Calculated properties

Calculations on a surface N atom (bonded to 2 H and 2 Si; donating an H bond to Cl; 1.0 Å below the adsorbate-free surface's top heavy atom) beside reacted HCl (split into Cl (with no bond to the surface) and H (on N)) on amorphous Si3N4 surface with 4.3 NH2 and 4.3 NH groups per nm² (areal coverage of 0.86 per square nanometer) with r²SCAN ΔSCF on r²SCAN+rVV10 geometries (remark: its lab check passed, but had no case like this; one small patch, and a learned potential made the glass; the surface is metastable, as it has a lower form; other products may be lower) yield a core-level N 1s binding energy (from the vacuum level of the adsorbate-free surface, calibrated to one measured line) of 403.39 eV, a core-level N 1s binding-energy shift (relative to the substrate's own line) of 2.37 eV, an initial-state part of the N 1s shift (relative to the substrate's own line) of 1.85 eV and a final-state (screening) part of the N 1s shift (relative to the substrate's own line) of 0.52 eV.